Computed values

One impact of a neutral 35 eV Ar atom on (100)-oriented Si slab with a 2×1 reconstruction and every dimer atom singly terminated by F (incident along the normal, aimed at a point 0.1 Å from the highest atom, which is F, on a line that passes 0.11 Å from F 1.5 Å above the top and 0.60 Å from Si at the top, slab at 0 K) was studied in PBEsol on r2SCAN geometries (remark: not checked against measurements; a longer run might end differently; one trajectory, not a mean), where its net impact-induced energy change after slab relaxation, counting departed species at rest and taking the unimpacted slab plus free projectile as zero equals 2.94 eV.
Within r2SCAN+rVV10, a surface Y atom (bonded to 5 O, and to O of the adsorbate; 0.8 Å below the adsorbate-free surface's top heavy atom) beside reacted acetylacetone (enol) (split into C5H7O2 (on Y) and H (on O)) on adsorbate-free Y₂O₃(111) in the bixbyite structure (coverage 0.52 per nm²) (remark: other products may be lower) is found to have a shortest Y–O bond of 2.20 Å, an Y-O bond length (max) of 2.41 Å and a distance from surface Y to the bonded O atom of the adsorbate of 2.52 Å.
the reaction Al(CH3)3* → Al(CH3)2* + CH3* on Al-terminated RuAl(100) precovered with 2.5 Me-amd per nm² (1.61 nm² cell, Me-amd: N,N'-dimethylacetamidinate) was studied in harmonic transition-state theory on RPBE//rev-vdW-DF2 (remark: the layer rearranges into a higher form than its reference, and a lower one may exist), where its log10 of the site-normalized backward rate constant in s⁻¹ at unit coverages, 300 °C equals 5.9.
Within HSE06, a pair made of an In atom occupying a Hf lattice site and interstitial Cu in monoclinic hafnium(IV) oxide [P2₁/c] (charge +1, spin 1/2, about C1 symmetry, nucleus: Hf with 7 O at 2.04 to 2.25 Å, 3.78 Å from the atom with the most spin) (remark: hardly checked against measurements for such a metal; the isotropic part lacks core polarization) is found to have an isotropic hyperfine coupling constant of ¹⁷⁷Hf of 3.00 MHz and a ¹⁷⁷Hf anisotropic hyperfine parameter b (A∥ = a + 2b) of 0.72 MHz.
Within DD-PBE0 on HSE06 geometries, a pair made of a Sc atom occupying a Si lattice site and a C monovacancy in 4H-carborundum (4H polytype, charge -2, spin 1/2, on the hexagonal site of C and the quasi-cubic site of Si, about Cs symmetry, nucleus: Si with 3 C at 1.90 to 1.95 Å, 2.73 Å from the atom with the most spin, mean of 2 alike) is found to have a net unpaired spin inside the atomic Voronoi polyhedron of 0.203 electrons.
Within r2SCAN on HSE06 geometries, a pair made of a Ti atom occupying a Ga lattice site and a Zn atom occupying a Ga lattice site in beta-gallium sesquioxide [C2/m] (charge +1, spin 1/2, on the Ga site with 4 O at a mean 1.84 Å and the Ga site with 6 O at a mean 2.00 Å, about C1 symmetry, nucleus: Ga with 4 O at 1.83 to 1.87 Å, 3.29 Å from the atom with the most spin) (remark: the isotropic part lacks core polarization; in a test radical the isotropic part was over 25% off the all-electron value) is found to have a ⁶⁹Ga isotropic hyperfine coupling of -32.9 MHz and a ⁶⁹Ga anisotropic hyperfine parameter b (A∥ = a + 2b) of 0.68 MHz.
A Pt atom occupying a Ge lattice site in rutile germanium(IV) oxide was studied in HSE06 (remark: spin-orbit coupling matters here, and is left out; less sure for a partly filled d or f shell; the host's gap may be too narrow), where its ε(0/+) − E_v equals 0.50 eV and its donor ionization energy (0/+) equals 3.28 eV.
The band of the S-H stretch of weakly hydrogen-bonded SH bonded to three Zn (2 modes per cell) on zinc-blende ZnS(110), with one H2S for each top Zn, a third of them split into SH and H (1.2 nm² cell) was studied in rev-vdW-DF2, where its intensity-weighted average harmonic wavenumber equals 2456 1/cm.
Within RPBE//r2SCAN+rVV10, the ligand transfer F* + Si(CH3)3(NMe2) → NMe2* + SiF(CH3)3, which hands NMe2 to a top Zn atom (originally bonded to 5 F) on ZnF₂(110) (1.65 nm² cell) (remark: not checked against measurements) is found to have an initial-state adsorption energy E_ads (negative values indicate binding) of 0.16 eV, a reaction energy at infinite separation of both reactants and products of 0.47 eV, a ΔE_rxn (separated reactants → adsorbed products, before desorption) of 1.11 eV, an energy change on desorption of the gaseous product of -0.64 eV and an energy change of reaction at infinite separation of reactants and products, using the lowest-energy form of the surface found of 0.59 eV.
Within rev-vdW-DF2, an ordered monolayer of the sulfonic acid C4H10O3S (R-SO3H → RSO3* + H*, R = butyl, H* on a surface anion) on bare tetragonal SrTiO3(001), TiO2-ended (4.95 molecules per nm², 3 per cell) (remark: this kind of calculation missed its lab check) is found to have a SAM thickness (uncoated surface's top atom to molecules' top atom, H atoms excluded) of 7.9 Å.
A Mn atom occupying a Ga lattice site in indium gallium zinc oxide (InGaZnO₄) [P2/m] (Ga and Zn ordered in rows, charge -1, spin 5/2, about Cs symmetry, nucleus: O with 2 Zn at 1.93 Å, 1 Ga at 2.01 Å and 1 Mn at 2.06 Å, 2.06 Å from the atom with the most spin) was studied in DD-PBE0 on HSE06 geometries, where its ¹⁷O isotropic hyperfine coupling constant equals -7.55 MHz, its ¹⁷O anisotropic hfi parameter (A∥ − a)/2 equals -0.94 MHz, its ¹⁷O nuclear quadrupole coupling e²Qq/h equals 1.24 MHz and its net unpaired spin inside the atomic Voronoi polyhedron equals 0.068 electrons.
Within PBE0-D3(BJ)/SMD//B3LYP-D4, the Si-H bond of SiH₂(SiH₃)-H, a model cluster for silicon, oxidized by aqueous peroxyacetic acid in the presence of HF (3 further explicit waters, etchant at 1 mol/L, its parts already together, an alternative to the lowest path found, multistep oxidation) (remark: this method missed its lab check) is found to have a largest free energy barrier at 25 °C measured from the reactants or any preceding minimum of 122.0 kJ/mol.
An O atom (bonded to 2 In and 1 Ga; 2.85 Å from the defect) at interstitial H (charge -1; as a hydroxyl; nearest metals In at 2.7 Å, In at 2.8 Å, In at 2.8 Å, In at 3.0 Å and In at 3.0 Å) in amorphous oxide with a metal composition of In:Ga:Zn = 10:1:1 was studied in r2SCAN (remark: such values missed their lab check; a learned potential made the glass; metals trap two of the electrons, and in HSE06 such forms are almost never as stable as charge +1; includes a lasting rearrangement of the glass), where its oxygen-17 quadrupolar coupling C_Q equals 5.11 MHz and its EFG asymmetry parameter η equals 0.42.
Within RPBE, diffusion of Cl along the coincidence interface between Rh(111) and Ti-terminated TiN(111) (matched at 16:13 surface cells, rotated by 13.9°, TiN strained by -0.4% and -0.4%) (remark: the same calculation in r2SCAN missed its lab check; an idealized interface) is found to have a [1̄01] diffusion activation energy, migration plus any defect formation of 2.65 eV, a [12̄1] diffusion activation energy, migration plus any defect formation of 2.65 eV, a minimum activation energy over directions, referenced to bulk diffusion of 0.05 eV and a segregation-corrected activation energy difference, Q_gb + E_seg − Q_bulk (easiest direction) of -0.87 eV.
a V_N–S complex near the SiO₂/polar GaN interface (1.3 Å into the GaN from interface 1, the Ga face, (0001), of GaN against SiO2) was studied in r2SCAN (remark: one site in one model; one charge is only metastable; the same calculation in HSE06 missed its lab check), where its 0/-1 trap level above the GaN valence band edge equals 2.61 eV.
Within r2SCAN on r2SCAN+rVV10 geometries, intact adsorbed TiCl4 on clean (101)-oriented anatase-type TiO₂ surface (coverage 0.86 per nm²) is found to have a ΔVL on adsorption with respect to the adsorbate-free substrate of 0.77 eV.
Within HSE06 ΔSCF on r2SCAN+rVV10 geometries, a surface Zr atom (bonded to 6 O, and to N of the adsorbate; 1.2 Å below the adsorbate-free surface's top heavy atom) beside the adsorbed product of the step O-Zr(C5H5)(NMe2)2* + O3 → O-Zr(C5H5)(NMe2)(NMeCH2-OOOH)* (earlier: ZrCp(NMe2)3 binds at O-H and loses NMe2 as HNMe2) on hydroxylated m-ZrO₂(1̄11) slab with 4.5 bridge-bonded OH per nm² of surface (coverage 0.75 per nm²) (remark: its lab check passed, but had no case like this; its calibration, in a metal, may not carry over; the product may have lower forms; less sure for a transition metal in a compound) is found to have a Zr 3d5/2 core ionization energy (relative to the vacuum level of the surface with no adsorbate, calibrated using one experimental peak) of 186.33 eV.
the elementary step MoO₂Br₂* → MoOBr₂* + O* on NH-covered Mo(110) with 10.7 preadsorbed NH per nm² (1.12 nm² cell) was studied in optB88-vdW//rev-vdW-DF2 (remark: the same calculation in rev-vdW-DF2 missed its lab check on clean surfaces' barriers; the barrier may be far too high, as the path may not begin at the reactant's lowest pose; the layer rearranges into a higher form than its reference, and a lower one may exist), where its energy of the activated complex relative to the reactant in the gas phase equals -1.84 eV and its change in transition-state energy from the clean surface, with both energies relative to the gas equals 3.19 eV.
An In atom (with a share of the trapped electrons; neighbours O at 2.17, 2.19, 2.19 and 2.36 Å; nearest metal In at 2.88 Å; 2.01 Å from the defect) at an O vacancy holding one H (charge -1; as H on metal; the missing O was bonded to 3 In; nearest metals In at 1.9 Å, In at 2.0 Å, In at 2.4 Å, In at 3.0 Å and Ga at 3.5 Å) in amorphous In-Ga-Zn oxide (In:Ga:Zn = 3:2:1) was studied in r2SCAN (remark: such values missed their lab check, which had only other elements; a learned potential made the glass; metals trap two of the electrons, and in HSE06 such forms are almost never as stable as charge +1), where its QCC C_Q for In-115 equals -237 MHz and its EFG asymmetry parameter η equals 0.71.
Within harmonic transition-state theory on r2SCAN+rVV10//rev-vdW-DF2, OH* dissociation to H* and O* on the Si/Ti-terminated Ti₅Si₃(0001) surface (remark: the same calculation in rev-vdW-DF2 missed its lab check on barriers; run without spin, with rev-vdW-DF2's change with spin added; the program warned about an electronic state; an adsorbed atom has sunk below the surface) is found to have a log10 of the site-normalized backward rate constant in s⁻¹ at unit coverages, 300 °C of -13.3.
the transition state of the gas-phase ligand exchange MoH2(EtCp)2 + SiH2Cl2 → MoH(EtCp)2Cl + SiH3Cl (singlet path) was studied in ωB97X-D3(BJ), where its magnitude of ν_imag equals 234 1/cm and its q_Hirshfeld (first reactant fragment) equals 0.53 e.
platinum monosilicide (PtSi) [Pnma] (MnP-type structure, axes b < a < c, in tension along [010], other stresses relaxed) was studied in PBEsol (remark: in r2SCAN the structure is unstable, or nearly so, even before it's strained), where its true tensile stress at 1% strain equals 1.54 GPa, its true tensile stress at 2.5% strain equals 3.91 GPa, its true tensile stress at 5% strain equals 7.90 GPa, its true tensile stress at 7.5% strain equals 11.8 GPa, its true tensile stress at 10% strain equals 15.0 GPa and its true tensile stress at 12.5% strain equals 17.1 GPa.
Within rev-vdW-DF2, the band of the bend of SeH bonded to Hf (mixed with the torsion of OH bonded to Si; one mode per cell) at the reacting site after the step O-HfCl3* + H2Se → O-HfCl2(SeH)* + HCl (earlier: HfCl4 binds at O-H and loses Cl as HCl) on α-cristobalite SiO₂(101) slab bearing 4.9 single silanols (≡Si-OH) per square nanometer of surface (1.6 nm² cell) (remark: such values missed their lab check in r2SCAN+rVV10; the product may have lower forms; less sure, as it couples to atoms that were held) is found to have a vibrational frequency in the harmonic approximation of 541 1/cm.
the protolytic elimination of HI from Ta(NH₂)₂I₃ + NH₃ to form Ta(NH₂)₃I₂ in the gas phase was studied in ωB97X-D3(BJ), where its first reactant's reacting Ta–I bond length equals 2.67 Å, its Ta–I Mayer bond order in the first reactant (reacting bond) equals 1.06, its net charge on the Ta atom in reactant 1 by Hirshfeld partitioning equals 0.54 e, its length of the reacting H–N bond in the second reactant equals 1.01 Å and its Mayer bond order (MBO) of the reactive H–N bond in the second reactant equals 1.00.